DFT results

| crystal | symmetry | system | functional | surface energy per unit area [J/m2] |
|---|---|---|---|---|
| CaIrIn<sub>4</sub> | #51 | (001)-oriented surface, 14.9 Å film | r2SCAN | 0.9 |
| MgSc<sub>3</sub>In<sub>2</sub> | #164 | (10-10)-oriented surface, 4.3 Å film | r2SCAN | 1.3 |